DFT-r2SCAN predicts that NiRh4Al5 (P4/mmm) has a computed bandgap of 0.00 eV.

DFT-HSE06 predicts that Ti4LuCa3O12 (Pm, #6) has a computed bandgap of 0.00 eV.

DFT-HSE06 gives ordered W0.25Mo0.75SeS (P-6m2, #187) a computed bandgap of 0.91 eV.

DFT-HSE06 predicts that Y2HoK3Se6 (C2/m, #12) (remark: 4f levels left out) has a computed bandgap of 2.75 eV.

DFT-HSE06 predicts that GaMnMgO4 (P4122, #91) has a computed bandgap of 3.24 eV.

DFT-HSE06 predicts that CaHAt (P4/nmm, #129) has a computed bandgap of 3.60 eV.

DFT-r2SCAN predicts that TiYSi3 (P63/mmc, #194) has a computed bandgap of 0.00 eV.

DFT-HSE06 predicts that SrGa2O4 (strontium gallate) (P21/c, #14) has a computed bandgap of 4.93 eV. In experiments on SrGa2O4 (phase not stated), the optical gap is 4.7 eV (optical absorption).

DFT-r2SCAN gives Zn4Ag2Ba3 (C2/m, #12) a computed bandgap of 0.00 eV.

DFT-HSE06 predicts that MnAg2SiSe4 (I-42m, #121) has a computed bandgap of 1.84 eV.

r2SCAN+rVV10 gives Eu4OBr6 (P63mc, #186) a computed bandgap of 1.23 eV.

DFT-HSE06 predicts that Li3IBr2 (Cc, #9) has a computed bandgap of 5.55 eV.

r2SCAN+rVV10 predicts that InNdPbCl6 (P-31c, #163) (remark: 4f levels left out) has a computed bandgap of 3.72 eV.

DFT-r2SCAN predicts that ZrRbCs2OF5 (I4mm, #107) has a computed bandgap of 5.45 eV.

DFT-HSE06 gives Zr4EuSr3O12 (Pm, #6) a computed bandgap of 1.96 eV.

DFT-HSE06 gives RuTa2(P2O7)3 (P21/c) a computed bandgap of 1.30 eV.

DFT-HSE06 gives Ca2AgO6As (Cmc21, #36) a computed bandgap of 2.76 eV.

DFT-HSE06 predicts that GaReGe (I4mm, #107) has a computed bandgap of 0.43 eV.

DFT-HSE06 gives Na2TeCl6 (R-3) a computed bandgap of 3.86 eV.

DFT-HSE06 predicts that TaLiCl6 (P-31m, #162) has a computed bandgap of 3.76 eV.

DFT-HSE06 gives Cs2WO4 (C2/m) a computed bandgap of 6.31 eV.

DFT-r2SCAN predicts that AuHf4C2N (R-3m, #166) has a computed bandgap of 0.00 eV.

r2SCAN+rVV10 predicts that ordered RbI0.2Br0.8 (Immm, #71) has a computed bandgap of 4.44 eV.

DFT-HSE06 gives RhTlLi2F6 (C2/c, #15) a computed bandgap of 4.17 eV.